compound & symmetry & method & formation energy [eV per atom] \\
\hline
orthorhombic HoRhSi & Pnma & r2SCAN meta-GGA & -1.1 \\
TiRhCuGa & F-43m & r2SCAN meta-GGA & -0.6 \\
trigonal NaCaPuF$_6$ & P3 & r2SCAN+U & -4.0 \\
hexagonal ThPtGa & P$\bar{6}$2m & r2SCAN meta-GGA & -1.1 \\
orthorhombic YbAsS & Pnma & r2SCAN meta-GGA & -1.5 \\
orthorhombic SrSnOSe & Pnma & r2SCAN+rVV10 & -1.8 \\
Ni3Ir & Pmmn & r2SCAN meta-GGA & 0.0 \\
orthorhombic MgNiSi & Pnma & r2SCAN meta-GGA & -0.4 \\
hexagonal V$_4$AlGeC$_2$ & P$\bar{6}$m2 & r2SCAN meta-GGA & -0.6 \\
Tl2MgGeSe4 & I-42m & r2SCAN+rVV10 & -0.7 \\
KCoVSe3 & P21/m & r2SCAN meta-GGA & -0.9 \\
trigonal CsRbUCl$_6$ & P$\bar{3}$1c & r2SCAN+U & -2.2 \\
cubic LaFeAl$_3$ & Pm$\bar{3}$m & r2SCAN meta-GGA & -0.3 \\
triclinic Mo$_3$Se$_2$S$_2$ & P1 & r2SCAN meta-GGA & -0.7 \\
tetragonal Pd$_{12}$PtCu$_3$ & P4/mmm & r2SCAN meta-GGA & 0.0 \\
AcHBr2 & P63/mmc & r2SCAN+rVV10 & -1.9 \\
orthorhombic Bi$_2$CuMnS$_5$ & Cmc2$_1$ & r2SCAN meta-GGA & -0.5 \\
C2H3ClCu2N4S & C2/c & r2SCAN+rVV10 & 0.0 \\
K3TiBr6 & P21/c & r2SCAN+U+rVV10 & -1.8 \\
tetragonal ZrRh$_4$In$_3$ & I4/mmm & r2SCAN meta-GGA & -0.7 \\
ZrAl3-type MgPd$_3$ & - & r2SCAN meta-GGA & -0.5 \\
Rb2CaMgSb2 & P-4m2 & r2SCAN+rVV10 & -0.9 \\
cubic La$_{12}$Co$_6$Sb & Im$\bar{3}$ & r2SCAN meta-GGA & -0.1 \\
monoclinic Mg$_2$AgZnGa & P2$_1$/m & r2SCAN meta-GGA & -0.1 \\